Calculated properties

Within r²SCAN, a stannite CuZn₂InS₄(001) slab is found to have a surface energy of 0.74 J/m2.
Within r²SCAN, a MgGa₂Te₄(101) slab [I-4, no. 82] (remark: may be polar) is found to have a surface energy of 0.38 J/m2.
a Ta₃O₇F(100) slab [Cmmm, no. 65] was studied in r²SCAN, where its surface energy equals 0.69 J/m2.
The (310) surface of Hf2Pd [I4/mcm] was studied in r²SCAN, where its surface energy equals 1.89 J/m2.